## CeScSb [I4/mmm], (100) surface, 8.8 Å film
DFT (PBEsol) results
remark: doubtful
net magnetic moment: 0.7 μB/atom

## Fe3Pt2, (001) surface slab, ~9 Å thick ({100} of the parent cubic lattice), outermost Fe replaced by Co
DFT (PBEsol) results
net magnetic moment: 1.5 μB/atom

## trigonal Ti4CuNiAl6 [P-3m1, trigonal]
DFT (PBEsol) results
net magnetic moment: 0.2 μB/atom

## tetragonal ScMnRuSi2 [I-4m2, tetragonal]
hybrid DFT (HSE06) results
net magnetic moment: 0.6 μB/atom

## CrBr2 [P42/mnm]
PBEsol+U results
net magnetic moment: 1.3 μB/atom

## (100)-oriented tetragonal CrGeO4 surface [I41md, tetragonal], 9.3 Å slab
DFT (r2SCAN) results
net magnetic moment: 0.3 μB/atom

## orthorhombic InCrS3 [Cmc21, orthorhombic], 2D sheet, 1 ML
LDA+U results
net magnetic moment: 0.6 μB/atom

## (10-10)-oriented hexagonal ZrCoC surface [P-62m, hexagonal], 20.6 Å slab
DFT-LDA results
net magnetic moment: 0.1 μB/atom

## (100)-oriented tetragonal Mn2Ga5 surface [P4/mbm, tetragonal], 8.7 Å slab
DFT-LDA results
net magnetic moment: 0.7 μB/atom

## (010)-oriented monoclinic CoCu2Al surface [C2/m, monoclinic], 5.4 Å slab
hybrid DFT (HSE06) results
net magnetic moment: 0.5 μB/atom

## tetragonal PtNi8 [I4/mmm, tetragonal]
PBEsol+SOC results
net magnetic moment: 0.6 μB/atom

## (0001)-oriented rhombohedral CaIrO3 surface [R-3, rhombohedral], 4.8 Å slab
hybrid DFT (HSE06) results
net magnetic moment: 0.2 μB/atom

## (100)-oriented tetragonal TaCo4Al3 surface [I4/mmm, tetragonal], 8.2 Å slab
DFT (PBEsol) results
net magnetic moment: 0.0 μB/atom

## (10-10)-oriented hexagonal VCo3Ni3 surface [P63/m, hexagonal], 11.4 Å slab
DFT (PBEsol) results
net magnetic moment: 0.7 μB/atom

## CoNiCu3 [Cm]
AM05 results
net magnetic moment: 0.3 μB/atom

## InMnI3, (110) film, about 8 Å thick (on the ordered crystal's own axes), with Br for the outermost I
HSE12 results
net magnetic moment: 1.0 μB/atom